[r²SCAN ΔSCF on r²SCAN+rVV10 geometries] pristine Ru(0001), surface Ru atom (bonded to 9 Ru, and to N of the adsorbate; 0.1 Å above the adsorbate-free surface's top heavy atom; one of 2 alike) beside intact adsorbed Ta(NMe2)5, surface coverage 0.99 nm⁻² (remark: its lab check passed, but had no case like this; at best metastable, as a reacted form is lower): Ru 3d5/2 core-level binding energy (CLBE, Fermi-level reference, aligned to one measured peak) = 279.78 eV, Ru 3d5/2 chemical shift referenced to the substrate's own Ru 3d5/2 line = -0.22 eV, initial-state component of the Ru 3d5/2 binding energy shift with respect to the substrate line = -0.16 eV, screening component of the substrate-referenced ruthenium 3d5/2 binding-energy shift = -0.06 eV